At the RPBE//rev-vdW-DF2 level, the reaction CH3CH2CH2* → CH3CH2CH* + H* on Si-terminated IrSi(011) (axes b < a < c) shows an activation barrier from the adsorbed reactant of 1.17 eV.
According to rev-vdW-DF2, the CH$_3$C(CH)CH* fragmentation step giving CH$_3$CCH* + CH* on a RhAl(110) slab with an Al/Rh mixed termination (remark: this method missed its lab check; the saddle has no imaginary mode on a rigid slab; the barrier may be too low, as DFT didn't follow the whole path) has an activation barrier from the adsorbed reactant of 1.21 eV.
At the rev-vdW-DF2 level, the reaction CH3C(CH2)N* → CH2C(CH2)N* + H* on Al-terminated θ-CuAl2(001) (remark: this method missed its lab check; the surface itself rearranges) shows an activation barrier from the adsorbed reactant of 1.12 eV.
At the RPBE//rev-vdW-DF2 level, the reaction AlH3F* → AlH2F* + H* on Al-terminated Al3Ta(110) (remark: only an estimate, as no saddle converged; the top lies below the separated reactants or products) shows an activation barrier from the adsorbed reactant of -0.07 eV.
At the rev-vdW-DF2 level, the elementary step RhCl(CO)$_2$* → RhCl(CO)* + CO* on Rh(111) at an B precoverage of 23.8 nm⁻² (1.01 nm² surface supercell) (remark: this method missed its lab check on clean surfaces' barriers; the surface itself rearranges; an adsorbed state may be short-lived; it may split as it lands; the layer has a lower arrangement that the search missed; the barrier may be too high, as the path starts above the reactants' lowest state; the layer rearranges into a lower form than its reference) shows an activation barrier from the adsorbed reactant of 0.81 eV.
According to rev-vdW-DF2, the loss of one Cl atom from adsorbed SiCl₂CH₃ to the Co/Si-terminated CoSi(100) surface, leaving SiClCH₃* and Cl* (remark: this method missed its lab check) has an activation barrier from the adsorbed reactant of 0.14 eV.
According to optB88-vdW//rev-vdW-DF2, the dissociation of adsorbed CH$_2$CHCO into adsorbed CHCHCO and H on Ru(0001) (remark: the same calculation in rev-vdW-DF2 missed its lab check) has an activation barrier from the adsorbed reactant of 0.24 eV.
At the r2SCAN+rVV10//rev-vdW-DF2 level, the elementary step CH$_2$NH* + * → CH$_2$N* + H* on Mo$_3$Si(110) with Si termination (remark: the same calculation in rev-vdW-DF2 missed its lab check) shows an activation barrier from the adsorbed reactant of 1.44 eV and an energy of the transition state relative to the gas-phase reactant of -0.33 eV.
At the RPBE//rev-vdW-DF2 level, the elementary step SiClI$_3$* + * → SiI$_3$* + Cl* on TaSi$_2$(10$\bar{1}$2) with Si termination (remark: the path may rise further; only an estimate, as no saddle converged; further bonds break past the saddle; the reactant is unbound in this method, so this means little) shows an activation barrier from the adsorbed reactant of 0.29 eV.
According to r2SCAN+rVV10//rev-vdW-DF2, the reaction CH3CH(CH3)NCH2* → CH3CH(CH3)NCH* + H* on Ni(111) (remark: the same calculation in rev-vdW-DF2 missed its lab check) has an activation barrier from the adsorbed reactant of 0.16 eV and an energy of the transition state relative to the gas-phase reactant of -1.51 eV.
At the r2SCAN+rVV10//rev-vdW-DF2 level, the dissociation of adsorbed CH$_3$CH into adsorbed CH$_3$C and H on Co(0001) (remark: the same calculation in rev-vdW-DF2 missed its lab check) shows an activation barrier from the adsorbed reactant of 0.21 eV.
According to rev-vdW-DF2, CH$_3$NH$_2$(ads) → CH$_3$(ads) + NH$_2$(ads) on Mo(321) (remark: this method missed its lab check) has an activation barrier from the adsorbed reactant of 1.15 eV and an energy of the transition state relative to the gas-phase reactant of -0.21 eV.
According to rev-vdW-DF2, the reaction Ta(N(CH3)2)3(NH2)* → Ta(N(CH3)2)3* + NH2* on N-terminated ε-TaN(10-11) (remark: this method missed its lab check; a much lower path may exist) has an activation barrier from the adsorbed reactant of 1.31 eV.
According to r2SCAN+rVV10//rev-vdW-DF2, splitting of chemisorbed SiCl$_2$F into adsorbed SiCl$_2$ and a fluorine adatom on Si-terminated MoSi$_2$(112) with the tetragonal structure (remark: the same calculation in rev-vdW-DF2 missed its lab check; the saddle has no imaginary mode on a rigid slab) has an activation barrier from the adsorbed reactant of 0.51 eV.
According to r2SCAN+rVV10//rev-vdW-DF2, N–Si bond cleavage in adsorbed SiN, leaving N* and Si*, on NiAl(110) with mixed Al/Ni termination (remark: the same calculation in rev-vdW-DF2 missed its lab check) has an activation barrier from the adsorbed reactant of 1.05 eV.
According to RPBE//rev-vdW-DF2, scission of SiF$_3$* into SiF$_2$* and F* on Si-terminated MnP-type RhSi(011) (cell axes ordered b < a < c) has an activation barrier from the adsorbed reactant of 0.18 eV.